Calculated properties

When the indium–vacancy complex (In$_\text{Hf}$–V$_\text{O}$) in monoclinic hafnium oxide (charge +2, spin 1/2, on the O site with 3 Hf at a mean 2.08 Å, about C1 symmetry, nucleus: Hf with 7 O at 2.04 to 2.26 Å, 4.56 Å from the atom with the most spin) is calculated with DD-PBE0 on HSE06 geometries, the site spin magnetisation (Voronoi-cell integration) is 0.003 electrons. We ran HSE06 hybrid DFT on the sulfur–oxygen complex (S$_\text{Si}$–O$_\text{i}$) in diamond cubic silicon in Fd$\bar{3}$m (charge +1, spin 1/2, about C1 symmetry, nucleus: Si with 4 Si at 2.35 to 2.36 Å, 5.78 Å from the atom with the most spin) and found that its site spin magnetisation (Voronoi-cell integration) is 0.019 electrons, its local s-channel spin population (PAW-sphere projection) is 0.003 electrons and its atomic p spin population ρ$_{p}$ (PAW sphere) is 0.006 electrons.